DFT results

compound & symmetry & theory & E_f [eV per atom] \\
\hline
PaBO₄ & I4₁/amd, no. 141 & HSE06 & -3.21 \\
BeAlF₅ & Pnma, no. 62 & r²SCAN & -3.71 \\
Ca₂₀PbHgSn₆As₆Se₁₈ & P3̄1m, no. 162 & PBEsol & -1.50 \\
CaHgO₂ & R3̄m, no. 166 & r²SCAN+rVV10 & -1.96 \\
aluminium & I4̄3m, no. 217 & r²SCAN & 0.07 \\
Ba₂ZnSe₃ & Pnma, no. 62 & r²SCAN+rVV10 & -1.89 \\
Nb₂OsAl₃ & P6₃/mmc, no. 194 & r²SCAN & -0.51 \\
ordered Mg₀.₅Cd₀.₅Te & R3m, no. 160 & HSE06+D3 & -0.72 \\